Simulation summary

reaction Zr(N(CH3)2)3(Cp)* → Zr(CH3NCH2)(N(CH3)2)2(Cp)* + H* on Si-terminated ZrSi2(021) (axes c < a < b) by harmonic transition-state theory on RPBE//rev-vdW-DF2 (remark: no saddle was found on the path; the reactant is unbound in this method, so this means little) → log10 of the forward rate constant in s⁻¹ (200 °C) 2.3, log10 of the forward rate constant in s⁻¹ (300 °C) 4.4, log10 of the forward rate constant in s⁻¹ (400 °C) 5.8
non-crystalline In–Ga–Zn oxide with [In]:[Ga]:[Zn] = 1:4:1, O atom (bonded to 1 In, 1 Ga and 1 Zn; 2.99 Å from the defect) at interstitial H (charge +1; as a hydroxyl; nearest metals Ga at 2.4 Å, Zn at 2.5 Å, Ga at 3.1 Å, Ga at 3.2 Å and Ga at 3.3 Å) by r2SCAN meta-GGA (remark: such values missed their lab check; a learned potential made the glass; includes a lasting rearrangement of the glass) → quadrupole coupling C_Q of ¹⁷O 4.19 MHz, field-gradient asymmetry η 0.74
gas-phase ion-pair formation e⁻ + MnCp(CO)(OH2) → MnCp(CO)⁻ + H2O⁺ + e⁻ by ωB97M-V//ωB97X-D3(BJ) (remark: not checked against measurements; a ground state's spin is unsure; spin-contaminated) → thermochemical threshold energy at 0 K 12.28 eV
cobalt monosilicide (P2$_1$3), substrate-free layer, 0.62 nm thick, parallel to the (110) plane, 12 layers, Si on both surfaces, cut plane 0.58 Å above the next Co/Si layer, 3.7 Cl per nm² as an ordered adlayer on the top surface by RPBE on rescaled r2SCAN geometries (remark: functionals differ widely on its moments) → density of states at the Fermi level (per atom of the conductor) 0.557 states/(eV atom)
m-hafnium dioxide, vanadium-for-Hf substitution, charge -2, spin 3/2, about C1 symmetry, nucleus: V with 6 O at 2.04 to 2.29 Å, part of the defect and with the most spin by DD-PBE0 on HSE06 geometries (remark: transition-metal guests' couplings missed their lab check; the orbital term is left out, and may be large) → isotropic ⁵¹V hyperfine coupling a -145 MHz, axial ⁵¹V hyperfine coupling b (A∥ = a + 2b) 5.32 MHz
TiF$_4$ on Al-terminated Al$_3$Ti(110) with 7.1 preadsorbed CH$_3$ per nm², 1.4 nm² surface supercell by r2SCAN+rVV10//rev-vdW-DF2 (remark: the same calculation in rev-vdW-DF2 missed its lab check on clean surfaces; the surface itself rearranges; the layer rearranges into a lower form than its reference; an adsorbed state may be short-lived; the layer has a lower arrangement that the search missed; the search may have missed a lower arrangement of the layer; the layer is metastable) → adsorption energy (negative if bound) -1.79 eV, change in adsorption energy from the clean surface (positive if weaker) 0.89 eV
SiH2Cl adsorbed on Ru/Si-terminated CsCl-type RuSi(110) precovered with 16.5 Ru per nm², 0.97 nm² surface supercell by RPBE//rev-vdW-DF2 (remark: the same calculation in rev-vdW-DF2 missed its lab check on clean surfaces; the program warned about an electronic state; an adsorbed state may be short-lived) → formation energy (against SiH4(g), HCl(g) and H2(g)) -1.84 eV, change in adsorption energy from the clean surface (positive if weaker) -0.33 eV
isolated Sn adatom on Cu(111) at an A step (square microfacet) by transition-state theory on PBEsol with r2SCAN+rVV10's prefactor (remark: the same calculation in r2SCAN+rVV10 missed its lab check on barriers; only a scale, as the barrier is under 3 kT) → rate per path of hopping on the terrace (25 °C) 2.5e+11 s⁻¹, rate per path of hopping on the terrace (100 °C) 3.4e+11 s⁻¹, rate per path of hopping on the terrace (250 °C) 4.9e+11 s⁻¹, rate per path of hopping on the terrace (400 °C) 6e+11 s⁻¹
reactant complex of the gas-phase abstraction TaH3Cp2 + O → TaH2Cp2 + OH, spin multiplicity 3 by PW6B95-D3(BJ)//ωB97X-D3(BJ) (remark: not checked against measurements; strong spin-orbit coupling is left out) → enthalpy at 298 K relative to the separated reactants -48.2 kJ/mol
(2×2)-O_hcp/Ru(0001) at θ_O = 0.25, O atom (bonded to S, and to Ru of the surface) of intact adsorbed SOCl2, coverage 0.99 × 10¹⁴ cm⁻² by r2SCAN+rVV10 (remark: at best metastable, as a reacted form is lower) → bond length O-S 1.48 Å, bond length O-Ru (to the surface) 2.22 Å, height above the adsorbate-free surface's top heavy atom 1.0 Å
rutile titania, Ru-for-Ti substitution (RuTi), charge +3, spin 1/2, about Cs symmetry, nucleus: O with 3 Ti at 1.84 to 2.01 Å, 4.6 Å from the atom with the most spin, mean of 4 alike by r2SCAN on HSE06 geometries (remark: in a test radical the isotropic part was over 25% off the all-electron value) → isotropic ¹⁷O hyperfine coupling a -1.08 MHz, axial ¹⁷O hyperfine coupling b (A∥ = a + 2b) -0.62 MHz
CH$_4$ on α-cristobalite SiO$_2$ (101) with 4.9 NH$_2$ per square nanometre, molecular adsorption, coverage 0.61 nm⁻² by ωB97M-V//r2SCAN+rVV10 (remark: not checked against measurements; the surface is metastable, as it has a lower form) → adsorption energy (negative if bound) -0.21 eV
wurtzite AlN (P63mc), Tc on Al's site, charge -2, spin 2, about Cs symmetry by r2SCAN on HSE06 geometries → net spin on all the Al atoms 0.39 electrons, net spin on all the N atoms 0.75 electrons, net spin on all the Tc atoms 2.86 electrons
a-In-Ga-O (cation ratio In:Ga = 2:1), O atom (bonded to 3 In and 1 Ga at 1.97 to 2.20 Å), pristine structure from quench run 8 by r2SCAN with semicore states (remark: such values missed their lab check; a learned potential made the glass) → quadrupole coupling C_Q of ¹⁷O 2.80 MHz
atomic Cl on the (111) facet of NiSi terminated by both Ni and Si, precovered with 8.6 CO per square nanometre, 1.16 nm² surface supercell by r2SCAN+rVV10//rev-vdW-DF2 (remark: the same calculation in rev-vdW-DF2 missed its lab check on clean surfaces; the surface itself rearranges; the layer rearranges into a higher form than its reference, and a lower one may exist) → adsorption energy (negative if bound) -3.42 eV, change in adsorption energy from the clean surface (positive if weaker) 0.55 eV
InGaZnO$_4$ quenched into the amorphous state at 270 K ps⁻¹, O atom (neighbours Ga at 1.99 Å (which has 5 O), In at 2.06 Å (4 O), In at 2.07 Å (5 O); 3.16 Å from the defect) at an O vacancy (charge 0; the missing O was bonded to 2 In, 1 Ga and 1 Zn; nearest metals Zn at 1.8 Å, In at 1.9 Å, In at 2.7 Å, Ga at 3.3 Å and Ga at 3.5 Å) by r2SCAN with half a core hole (remark: such values missed their lab check; a learned potential made the glass; includes a lasting rearrangement of the glass) → shift of the onset of the O K-edge absorption (relative to the same atom without the defect) -0.49 eV, shift of the centroid of the O K-edge absorption (relative to the same atom without the defect) -0.03 eV
a-In-Zn-O (cation ratio In:Zn = 1:3), O atom (bonded to 1 In and 3 Zn; 2.92 Å from the defect) at two interstitial H from a split H2 (charge 0; as one H on metal and a hydroxyl; the metals nearest to either H are Zn at 1.6 Å, Zn at 2.3 Å, Zn at 2.4 Å, Zn at 2.4 Å and Zn at 2.6 Å) by LAK on r2SCAN geometries (remark: such values missed their lab check; a learned potential made the glass) → quadrupole coupling C_Q of ¹⁷O 1.53 MHz
pristine tungsten (110) substrate, C atom (bonded to 3 H and Al) of intact adsorbed AlMe2Cl, coverage 0.88 × 10¹⁴ cm⁻² by r2SCAN on r2SCAN+rVV10 geometries (remark: at best metastable, as a reacted form is lower) → Bader charge of C (ground state) -0.77 e, Bader charge of C (with the core hole, counting its charge) -1.36 e, adsorbate's gain of Bader electrons with the core hole (which overstates the charge transfer) 0.68
non-crystalline In–Ga–Zn oxide with [In]:[Ga]:[Zn] = 1:1:2, O atom (neighbours Ga at 1.81 Å (which has 4 O), Ga at 2.01 Å (4 O), In at 2.11 Å (4 O); 2.4 Å from the defect) at interstitial H (charge -1; as H on metal; nearest metals Ga at 1.6 Å, In at 2.2 Å, Zn at 2.6 Å, Zn at 2.7 Å and Ga at 3.6 Å) by HSE06 on r2SCAN geometries (remark: such values missed their lab check; a learned potential made the glass; usually not the lowest form at this charge; includes a lasting rearrangement of the glass) → quadrupole coupling C_Q of ¹⁷O 4.99 MHz, field-gradient asymmetry η 0.54
dissociation of adsorbed N$_2$H$_4$ into 2 adsorbed NH$_2$ on Mo(110) with 1.8 preadsorbed CH$_2$CHCHCH$_2$ per nm², 1.12 nm² surface supercell by optB88-vdW//rev-vdW-DF2 (remark: the same calculation in rev-vdW-DF2 missed its lab check on clean surfaces' barriers; the layer has a lower arrangement that the search missed; any barrier to entering the layer is left out) → energy of the transition state relative to the gas-phase reactant -1.20 eV
NH$_3$-assisted hydrolysis of the Zr–O bond in the ZrO$_2$ cluster model Zr(OH)$_3$-OZr(OH)$_3$ in aqueous solution, hydrolytic pathway, 1 M etchant, 3 added explicit waters by r2SCAN-D4/SMD//B3LYP-D4 (remark: this method missed its lab check; in ωB97M-V/SMD it lies below a neighboring minimum, so is no barrier from that side; includes the metal's uptake of water; the metal may hold too few waters; forms with a further bridge, which can be much lower, were left out) → Gibbs energy of the transition state relative to the separated reactants (Zr-O breaks, 25 °C) -52.7 kJ/mol
gas-phase formation of Si(CH$_3$)$_3$(SCH$_3$) and CH$_4$ from Si(CH$_3$)$_4$ and CH$_3$SH by protonolysis by transition-state theory with Eckart tunneling on ωB97M-V//ωB97X-D3(BJ) (remark: this method missed its lab check on rates) → log10 of the reaction probability per collision (100 °C, high-pressure limit) -36.3, log10 of the reaction probability per collision (200 °C, high-pressure limit) -29.7, log10 of the reaction probability per collision (300 °C, high-pressure limit) -25.3, log10 of the reaction probability per collision (400 °C, high-pressure limit) -22.3
gaseous ZnEt2(NCMe), name: (acetonitrile)diethylzinc by G0W0@ωB97X-D3(BJ)//ωB97X-D3(BJ) (remark: not checked against measurements) → binding energy of occupied level 2 (counted from the highest, with levels of like energy grouped) 9.5 eV, binding energy of occupied level 3 (counted from the highest, with levels of like energy grouped) 11.5 eV, binding energy of occupied level 4 (counted from the highest, with levels of like energy grouped) 11.6 eV, binding energy of occupied level 5 (counted from the highest, with levels of like energy grouped) 11.8 eV, binding energy of occupied level 6 (counted from the highest, with levels of like energy grouped) 12.0 eV, binding energy of occupied level 7 (counted from the highest, with levels of like energy grouped) 13.1 eV
a shorted capacitor of wurtzite ZnO (0001) between WSi2(110) electrodes, 8 cation planes thick, tetragonal WSi2 strained to fit the film, abrupt single-domain model by LDA on r2SCAN+rVV10 geometries (remark: the same calculation in HSE06 missed its lab check; the electrode is strained by up to 5.8%; carriers spilled into the film in r2SCAN+rVV10, so barriers and fields reflect a pinned band edge, not the interface) → electron barrier (interface that the polarization points away from) -0.91 eV, electron barrier (interface that the polarization points toward) 0.00 eV, hole barrier (interface that the polarization points away from) 1.67 eV, hole barrier (interface that the polarization points toward) 0.75 eV